DFT results

Task: estimate the r²SCAN result for Cr$_3$BC [Cmcm, no. 63].
Answer: size of the spin polarisation at Fermi level 0.0 %

Task: estimate the r²SCAN result for UTcB4 [Cmmm].
Answer: size of the spin polarisation at Fermi level 0.0 %

Q: What does r²SCAN give for Rh$_2$MnGa [Fm-3m, no. 225]?
A: The size of the spin polarisation at Fermi level is 0.0 %.

Task: estimate the r²SCAN result for Sc$_2$C (discandium carbide) [P-3m1, no. 164] (remark: the magnetic order is undecided).
Answer: size of the spin polarisation at Fermi level 42 %

Task: estimate the r²SCAN result for CePd₄Al₈ [I4/mmm].
Answer: size of the spin polarisation at Fermi level 1 %

Task: estimate the r2SCAN+U result for brownmillerite-type Ca$_2$Co$_2$O$_5$ [Pnma, no. 62] (remark: the magnetic order is undecided).
Answer: size of the spin polarisation at Fermi level 100 %

Task: estimate the r²SCAN result for CeIrSi [P2$_1$3, no. 198] (remark: the magnetic order is undecided).
Answer: size of the spin polarisation at Fermi level 62 %

Task: estimate the r²SCAN result for CeNi$_2$Al$_5$ [Immm, no. 71] (remark: the magnetic order is undecided).
Answer: size of the spin polarisation at Fermi level 0.0 %

Q: What does r²SCAN give for V$_5$S$_4$ [I4/m, no. 87] (remark: the magnetic order is undecided)?
A: The size of the spin polarisation at Fermi level is 7 %.

Task: estimate the r²SCAN result for LaMnFeSi$_2$ [I-4m2, no. 119].
Answer: size of the spin polarisation at Fermi level 40 %